monoclinic TaV$_2$N (No. 12) / DFT (PBEsol) / average DOS within approximately ±0.2 eV of the Fermi level 0.589 states/eV per atom / ⟨v$_F$⟩ 3.206 10⁵ m/s / Hill shear modulus 116.8 GPa / Hill-averaged Young's modulus 303.4 GPa / free-carrier plasma energy averaged over all directions 4.153 eV / directionally averaged resistivity–mean free path product 11.54 10⁻¹⁶ Ω m²
orthorhombic ScZnAlO$_4$ (No. 74), with the lattice vectors of ScZnGaO$_4$ / HSE06 hybrid DFT / calculated min. direct gap 4.995 eV
monoclinic ordered In$_{0.25}$Ga$_{0.25}$Al$_{0.5}$P$_{0.5}$Sb$_{0.5}$ (No. 3) / r2SCAN meta-GGA / atomic volume 25.9 A^3/atom
tetragonal Hf$_2$TaIr (No. 123) / DFT (PBEsol) / product of resistivity and electron mean free path in the ab plane 8.048 10⁻¹⁶ Ω m² / ρλ along the c-axis 17.13 10⁻¹⁶ Ω m²
tetragonal Ba$_2$FeO$_2$F$_2$ (No. 139) / HSE06 hybrid DFT / enthalpy of formation -2.90 eV per atom
orthorhombic Fe$_6$Al$_3$VSi$_2$ (No. 65), +1.6% strain applied along the [001] axis / r2SCAN meta-GGA / cell length a 3.929 Å / unit-cell parameter b 11.78 Å / c-axis length 5.729 Å / mass per unit volume 6.551 g/cm³ / average nearest-neighbor distance 2.397 Å / minimum distance from Al to its nearest neighbors 2.456 Å
tetragonal PtNi$_3$Si$_2$ (No. 99) / DFT (PBEsol) / resistivity ρ at 300 K 17.5 μΩ·cm
tetragonal TiCr$_5$Ga$_2$ (No. 115) / r2SCAN meta-GGA / enthalpy of formation 0.08 eV per atom